Simulation summary

- InSbTe3, two-dimensional crystal, in the BiSbTe3 lattice: DFT-PBE work function 5.10 eV
- ordered ReS0.5Se1.5, two-dimensional crystal: DFT-PBE (remark: doubtful) work function 4.41 eV
- Ge, two-dimensional crystal: DFT-r2SCAN (remark: doubtful) work function 4.61 eV
- Ta3SeS5, two-dimensional crystal: MS2 (remark: doubtful) work function 5.05 eV